C on O's site with added H near the interface of amorphous Al2O3 on amorphous InGaZnO4, 3.5 Å into the amorphous InGaZnO4 from interface 2 / HSE06 (remark: one site in one model; the passivant doesn't stay bonded at the defect) / net spin moment (charge state +5): 0.00 μB
monoclinic HfO₂, F_{O}-La_{Hf} pair, lowest-energy configuration for each charge state / HSE06 (remark: the supercell may bias an open shell's anisotropy; its two charges lie on unlike sites or axes; not checked against measurements) / transition level above the valence band top at a hydrostatic volume change of -1.5% (+1/0): 0.552 eV / transition level above the valence band top at a hydrostatic volume change of +1.5% (+1/0): 0.528 eV / transition level above the valence band top at -2% biaxial strain in the (001) plane (+1/0): 0.692 eV / transition level above the valence band top at +2% biaxial strain in the (001) plane (+1/0): 0.391 eV / transition level above the valence band top at -1% strain under uniaxial stress along [100] (+1/0): 0.608 eV / transition level above the valence band top at +1% strain under uniaxial stress along [100] (+1/0): 0.450 eV
Pca2₁ Hf₀.₅Zr₀.₅O₂ with Ga on 6.25% and P on 6.25% of the cation sites, zero external stress, one Hf₁₄Zr₁₄Ga₂P₂O₆₄ SQS supercell, one domain, index 1 for the long axis and 3 for the polar axis, pointing along P relative to fluorite / r²SCAN+rVV10 (remark: not checked against measurements) / piezoelectric constant e31: -1.55 C/m² / piezoelectric constant e32: -1.51 C/m² / piezoelectric constant e15: -0.16 C/m² / piezoelectric constant e24: 0.63 C/m²
bare Si(100), with buckled dimers (p(2×2)), band of the Si-N stretch of N bonded to two C and Si (mixed with the symmetric N-C stretch of CH3 bonded to N; one mode per cell) at the reacting site after the step HfCp(NMe2)3 → Hf(C5H5)(NMe2)2* + NMe2*, 1.2 nm² cell / PBEsol (remark: not checked against measurements; the product may have lower forms; rough, from few k-points) / infrared intensity (per cell, summed over both in-plane directions): 13 km/mol
α-Al2O3 in R-3c, C on O's site next to F on O's site, charge 0, spin 1/2, about C1 symmetry, nucleus: O with 4 Al at 1.88 to 1.98 Å, 2.66 Å from the atom with the most spin / HSE06 / principal ¹⁷O hyperfine value (smallest in size): -28.4 MHz / principal ¹⁷O hyperfine value (middle in size): -28.4 MHz / principal ¹⁷O hyperfine value (largest in size): -47.7 MHz / core-polarization part of the isotropic ¹⁷O hyperfine coupling: 4.63 MHz
a-Si₃N₄ surface at coverages of 4.3 nm⁻² for NH₂ and 4.3 nm⁻² for NH, etch step (*N)2(*NH)SiF + HF(g) → (*N)(*NH)SiF2 + *NH (HF breaking the Si-N back bond (to *N)), site: Si, initial bonds: F 1.61 Å, N 1.70 Å, N 1.78 Å, N 1.82 Å, bond broken: 1.78 Å, cell area: 1.16 nm² / rev-vdW-DF2//r²SCAN+rVV10 (remark: r2SCAN+rVV10 missed its lab check on barriers; a higher saddle may lie on the way; a proton is already shared or passed in the adsorbed state; its edge-sharing tetrahedra may be unusually reactive; one patch of a glass that a learned potential made; one site of one small amorphous model; the surface is metastable, as it has a lower form) / activation barrier (from the adsorbed state): 1.45 eV
SiC in F4̄3m, hydrogen interstitial at the C-core 90-degree Shockley partial, Burgers vector 1/6⟨112⟩, line along ⟨110⟩, glide plane (111), core structure: glide set, with the double-period reconstruction, one defect per 12.3 Å of line / HSE06 on r²SCAN geometries (remark: not checked against measurements) / most stable charge state (at the core, Fermi level at mid-gap): 0.00 e / most stable charge state (in the bulk, Fermi level at mid-gap): 1 e / transition level above the bulk valence band (+1/0, at the core): 1.08 eV / transition level above the bulk valence band (0/-1, at the core): 2.09 eV / transition level above the bulk valence band (+1/-1, in the bulk): 1.75 eV
ZnTe in F-43m, Al on Zn's site, charge +1, no free-carrier scattering / PBEsol (partly with r²SCAN force constants) + T-matrix and Boltzmann transport (remark: the same calculation in r2SCAN missed its lab check on dopants that give free carriers; the defect's scattering is probably a little low) / threshold defect concentration (lowering the lattice thermal conductivity at 300 K by 10%): 1.1e+20 cm⁻³